Computed values

Task: estimate the DFT-PBEsol result for the (010) surface of Ti4Mo (P21/m) (6.5 Å film).
Answer: workfunction 4.5 eV

Task: estimate the DFT-PBEsol result for the (10-10) surface of Ba2LaAg6 (P6/mmm) (14.4 Å film).
Answer: workfunction 3.0 eV